Calculated properties

Formula, Space group, Method, Computed band gap [eV]
hafnium titanium tin sulfide HfTiSnS6, P3m1, DFT-LDA, 0.41
Ni-Ru-Al compound NiRuAl3, Cmmm, HSE12s+SOC, 0.00